First-principles data

Mg3 N4 Sn1 Sr1 in Cm, #8, (010) slab, slab thickness = 6.9 Å / HSE / calculated minimum direct band gap: 0.934 eV
15R-ZnS, Au replacing Zn (Au<sub>Zn</sub>) (site 4 of 5), substituted fraction x = 1/15 / HSE (remark: doubtful: it includes the strain energy of another functional's geometry) / substitution energy E<sub>sub</sub>: 3.4 eV
I2 Mg2 Se1, Sb replacing Se (Sb<sub>Se</sub>) in a sheet, substituted fraction x = 1/7 / HSE / substitution energy E<sub>sub</sub>: 3.1 eV
ScCoPdZn in F-43m, neutral Sc vacancy, 32-atom cell / SOGGA11 / electronic DOS in a window of about ±0.4 eV centered on the Fermi energy: 0.631 states/eV per atom
In1 La1 Ru1 in P31m, #157, neutral La on the Ru site (La<sub>Ru</sub>) (next to 3 In and 6 La), 27 atoms/cell / HSE / electronic DOS in a window of about ±0.4 eV centered on the Fermi energy: 0.560 states/eV per atom
Mo1 N1 Nb1 in P4/nmm, #129, (101) slab, slab thickness = 11.4 Å / r²SCAN+SOC (remark: doubtful: it includes the strain energy of another functional's geometry) / surface energy: 3.4 J/m^2
Ag6 Mg8 Sn1 in R-3, #148, (0001) slab, slab thickness = 11.2 Å / HSE / calculated energy band gap: 0.0 eV
Ag2 Pd1 Sc3 in P4/mmm, #123, neutral Pd on the Sc site (Pd<sub>Sc</sub>) (14-fold site), 24 atoms per supercell, pure elements as reference / BEEF-vdW (remark: doubtful: it includes the strain energy of another functional's geometry) / E<sub>form</sub>: -0.1 eV